DFT results

| Crystal | Symmetry | Case | Method | Remark | Computed band gap [eV] | experiment |
|---|---|---|---|---|---|---|
| Rh₂In₃ | P3̄m1 | (0001) face, 5.5 Å slab | HSE06 | - | 0.00 | - |
| VMo11 | - | (001) film, about 13 Å thick ({110} on the underlying cubic axes), with W for the outermost Mo | HSE06 | - | 0.00 | - |
| BaMg₂Ge₂ | - | (100)-cut slab, ~9 Å thick | PBEsol | - | 0.00 | - |
| HgZnTe₂ | I4̄2d | (110) face, 6.7 Å slab | HSE12s | - | 1.99 | - |
| WMo₄Si₃ | I4/mcm | (101) face, 4.4 Å slab | HSE06 | - | 0.00 | - |
| Sc₂Ti₂Ge₂N | I4/mmm | - | vdW-DF2 | - | 0.00 | - |
| Ca6AuSb2 | - | (10-10) film, about 14 Å thick (on the ordered crystal's own axes) | PBEsol | - | 0.00 | - |
| KNaSr2Br6 | R3 | - | HSE06 | - | 5.71 | - |
| PdPtGe | P63mc | - | HSE06 | - | 0.00 | - |
| La2Bi2O4IBr3 | I4mm | - | GW (G0W0@r²SCAN) | - | 3.34 | - |
| VAlO₃ | P2₁/m | (100) face, 14.7 Å slab | HISS | not the ground state | 3.77 | - |
| Zr₃InC | C2/m | (110) face, 8.4 Å slab | HSE06 | - | 0.00 | - |
| Hf₂Ti₄In₂C | I4/mmm | (101) face, 14.7 Å slab | PBEsol | - | 0.00 | - |
| Ag₄Cu | Pmmm | - | r2SCAN | - | 0.00 | - |
| half-Heusler ZrNiGe | F4̄3m | (110) face, 8.2 Å slab | HSEsol+SOC | - | 0.32 | - |
| ScHfAu₄ | - | (010)-cut slab, ~9 Å thick ({100} of the parent tetragonal lattice), outermost Au replaced by Pt | WC | - | 0.00 | - |
| HfGe₂ (hafnium digermanide) | P6₂22 | (0001) face, 21.0 Å slab | HSEsol | - | 0.00 | bulk HfGe2 (Cmcm): band gap = 0 eV (a metal, no gap) |
| Sb4SiSe2S6 | R3m | - | MS2 | - | 1.00 | - |
| Sn₃AsTe₂ | C2/m | - | HSE06 | - | 0.00 | - |
| scotlandite (lead sulfite) | - | (010) face, 10.6 Å slab | HSE06@PBE | - | 4.15 | - |
| Ta₅Nb₂ | - | (101)-cut slab, film thickness ~10 Å, {710}-oriented with respect to the parent cubic axes, W in place of the outermost Ta | TM | - | 0.00 | - |
| NiSn₆Bi | C2/m | (110) face, 17.1 Å slab | HISS | - | 0.00 | - |
| CoNiCu₄ | P3m1 | (112̄0) face, 3.7 Å slab | AM05 | - | 0.00 | - |
| InAsF₆ | R3̄ | - | HISS+SOC | - | 5.18 | - |
| In4SnTe5 | I4/mmm | - | HSE06 | - | 0.00 | - |
| Pt₄Pd₃Sb | I4/mmm | (100) face, 4.0 Å slab | PBEsol | - | 0.00 | - |
| La₃Co₂Ge₄ | C2/m | (010) face, 8.3 Å slab | HSE06 | - | 0.00 | - |
| Pt₂Cu | Cmcm | (001) face, 5.8 Å slab | PBEsol | - | 0.00 | - |
| BiSb₅Se₉ | Cm | - | HSE06+D3 | - | 0.51 | - |
| PbCd₂ZnSe₄ | Cm | (010) face, 8.5 Å slab | LDA | - | 1.33 | - |
| Ga₂Al₃As₃Sb₂ | I4̄m2 | (100) face, 6.2 Å slab | HSE06 | - | 0.50 | - |
| Nb₃Ru₄Al | P4/mmm | (110) face, 6.5 Å slab | PBEsol | - | 0.00 | - |